{"formula": "orthorhombic CaFeO₄Y", "sg": "Cmc2₁", "xc": "r2SCAN+U", "maximum local magnetic moment [μ_B]": 3.87, "μ0M [T]": 0.00, "energy by which FM order is favored over the best competing order [meV per magnetic atom]": -205}
{"formula": "Ti2RuO6", "sg": "P42/mnm", "xc": "r2SCAN+U", "maximum local magnetic moment [μ_B]": 1.19, "μ0M [T]": 0.00, "energy by which FM order is favored over the best competing order [meV per magnetic atom]": -6}